With DFT-r2SCAN, we obtain for a (11-20)-oriented CuPSr surface [P-6m2, #187] (10.1 Å thick film) a γ_surf of 1.0 J/m2.

With GAM, we obtain for a (100)-oriented Mg₂N₂Zn surface [I4/mmm, #139] (6.3 Å thick film) a γ_surf of 1.2 J/m2.

With DFT-HSE06, we obtain for the (101) surface of Ba3Ti2O6 [I4/mmm] (7.8 Å film) (remark: doubtful: it includes the strain energy of another functional's geometry) a γ_surf of 0.8 J/m2.

With DFT-r2SCAN, we obtain for a (100)-oriented AlAu₂BaGa surface [I-4m2, #119] (8.9 Å thick film) a γ_surf of 0.9 J/m2.

Calculations on a (001)-oriented monoclinic GeO₂ surface [P2₁/c, #14] (9.6 Å thick film) with DFT (LDA) (remark: doubtful: it includes the strain energy of another functional's geometry) yield a γ_surf of 1.7 J/m2.

With rev-vdW-DF2, we obtain for the (001) surface of ScPtAg [P4/nmm] (8.7 Å film) (remark: doubtful: it includes the strain energy of another functional's geometry) a γ_surf of 1.6 J/m2.

Calculations on the (010) surface of Ti3Sn [Cmcm] (15.6 Å film) with rev-vdW-DF2 (remark: doubtful: it includes the strain energy of another functional's geometry) yield a γ_surf of 1.7 J/m2.

With r²SCAN+D3(BJ), we obtain for a (11-20)-oriented C₃HfNbW surface [P3m1, #156] (4.7 Å thick film) a γ_surf of 3.7 J/m2.

Calculations on a (010)-oriented CoRu₂Sc₃ surface [Cmmm, #65] (6.6 Å thick film) with SevenNet-0 (machine-learned potential) yield a γ_surf of 1.7 J/m2.

With GAM, we obtain for a (10-10)-oriented Br₃CsIn surface [R-3, #148] (9.4 Å thick film) (remark: doubtful: it includes the strain energy of another functional's geometry) a γ_surf of 0.1 J/m2.

Calculations on a (110)-oriented AlGa₄Ni₅ surface [P4/mmm, #123] (8.2 Å thick film) with HSE12s (remark: doubtful: it includes the strain energy of another functional's geometry) yield a γ_surf of 1.4 J/m2.

With DFT-r2SCAN, we obtain for a (100)-oriented CdHg₂Te₅Zn₂ surface [C2, #5] (15.0 Å thick film) a γ_surf of 0.4 J/m2.

With DFT-r2SCAN, we obtain for a (11-20)-oriented CoFeSb₂Ti₂ surface [R3m, #160] (4.1 Å thick film) (remark: doubtful) a γ_surf of 1.6 J/m2.

Calculations on a (11-20)-oriented Pb₂SSnTe₂ surface [P3m1, #156] (8.8 Å thick film) with PET-OMat-S (machine-learned potential) yield a γ_surf of 0.2 J/m2.

Calculations on the (001) surface of V2O3 [C2/m] (12.9 Å film) with DFT-PBEsol (remark: doubtful: the cells may be in different spin or electronic states, so their differences needn't come from the stated change) yield a γ_surf of 1.1 J/m2.

Calculations on the (11-20) surface of Pd2AsTe [P-6m2] (9.9 Å film) with WC (remark: doubtful: it includes the strain energy of another functional's geometry) yield a γ_surf of 0.8 J/m2.

Calculations on the (10-10) surface of ZrAuIn [P-62m] (12.4 Å film) with DFT (LDA) (remark: doubtful: it includes the strain energy of another functional's geometry) yield a γ_surf of 1.9 J/m2.

Calculations on a (010)-oriented Fe₂NiPdPt₂ surface [Cm, #8] (3.8 Å thick film) with EAM (force field) yield a γ_surf of 2.4 J/m2.

Calculations on the (110) surface of TiMnRh2 [P4/mmm] (8.7 Å film) with DFT-r2SCAN (remark: doubtful: it includes the strain energy of another functional's geometry) yield a γ_surf of 2.1 J/m2.

Calculations on a (001)-oriented AgTe₈V₄ surface [F-43m, #216] (16.3 Å thick film) with DFT-r2SCAN yield a γ_surf of 0.3 J/m2.

Calculations on a (11-20)-oriented AgLuSn surface [P6₃mc, #186] (9.2 Å thick film) with MACE-MPA-0 (machine-learned potential) yield a γ_surf of 1.0 J/m2.

With WC, we obtain for a (11-20)-oriented HfP₂Y surface [R-3m, #166] (5.7 Å thick film) (remark: doubtful: it includes the strain energy of another functional's geometry) a γ_surf of 1.8 J/m2.

With PET-MAD-S 1.6 (machine-learned potential), we obtain for the (110) surface of IrAu8 [I4/mmm] (18.2 Å film) a γ_surf of 1.1 J/m2.

Calculations on a (101)-oriented Nb₄Sn₃ surface [I4/mmm, #139] (10.6 Å thick film) with DFT (LDA) (remark: doubtful: it includes the strain energy of another functional's geometry) yield a γ_surf of 2.0 J/m2.

With PET-OMat-S (machine-learned potential), we obtain for the (010) surface of Zr2ZnSi [Amm2] (5.7 Å film) a γ_surf of 2.0 J/m2.

Calculations on a (101)-oriented AuRu₂Sc₃ surface [P4/mmm, #123] (12.3 Å thick film) with r²SCAN+SOC (remark: doubtful: it includes the strain energy of another functional's geometry) yield a γ_surf of 2.1 J/m2.

Calculations on a (100)-oriented PdTi₅ surface [Cmmm, #65] (6.6 Å thick film) with DFT-PBEsol yield a γ_surf of 2.0 J/m2.

With DFT-r2SCAN, we obtain for a (001)-oriented BaGeNi surface [Cmce, #64] (7.7 Å thick film) a γ_surf of 1.1 J/m2.

With DFT-HSE06, we obtain for the (11-20) surface of LaAu2ZnAl2 [P-3m1] (4.4 Å film) (remark: doubtful: it includes the strain energy of another functional's geometry) a γ_surf of 1.1 J/m2.

Calculations on a (100)-oriented GaHfTiZn surface [I-4m2, #119] (4.1 Å thick film) with PET-OMAD-S (machine-learned potential) yield a γ_surf of 1.7 J/m2.

With r²SCAN+SOC, we obtain for a (001)-oriented AuCu₂Pd₂ surface [C2/m, #12] (4.3 Å thick film) (remark: doubtful: it includes the strain energy of another functional's geometry) a γ_surf of 1.8 J/m2.

Calculations on a (11-20)-oriented Au₄GaSc₂Zn surface [R-3m, #166] (9.2 Å thick film) with DFT-HSE06 (remark: doubtful: it includes the strain energy of another functional's geometry) yield a γ_surf of 1.0 J/m2.